Calculated properties

[PBEsol] cubic copper (Fm-3m, No. 225), Co impurity on the (111) surface, unreconstructed, with the A step (close-packed, with a square microfacet), on the vicinal (557) surface with terraces 12.4 Å wide, one Co per 7.6 Å of step, with Co in place of a top-layer Cu atom in the terrace's middle: height h above the ideal (unrelaxed) terrace = -0.11 Å, d_min(Co-Cu) = 2.45 Å
[PBEsol] Rh (Fm-3m), solute Mo on the (111) surface, unreconstructed, with the B step (close-packed, with a triangular microfacet), on the vicinal (332) surface with terraces 12.3 Å wide, one Mo per 8.0 Å of step, with Mo as an adatom on the terrace, in an fcc hollow: height h above the ideal (unrelaxed) terrace = 1.63 Å, d_min(Mo-Rh) = 2.28 Å
[PBEsol] Co (Fm-3m), solute Si on the (111) surface, unreconstructed, with the B step (close-packed, with a triangular microfacet), on the vicinal (332) surface with terraces 11.3 Å wide, one Si per 7.3 Å of step, with Si as an adatom on the terrace, in an fcc hollow: height h above the ideal (unrelaxed) terrace = 1.69 Å, d_min(Si-Co) = 2.24 Å